DFT results

ceria (CeO₂) (space group Fm3̄m, No. 225), point defect La(Ce), 25% La doping; HSE06; theoretical largest eigenvalue gap in the neighborhood of the Fermi level 3.087 eV; theoretical occupied-unoccupied gap 0.000 eV; vs measured: undoped CeO2 (cubic, Fm-3m): band gap = 3.2 eV
(1 0 0) ZrPtSi₂ surface (space group Pmn2₁, No. 31), 8.1-Å-thick slab; PBEsol; vacuum work function 4.19 eV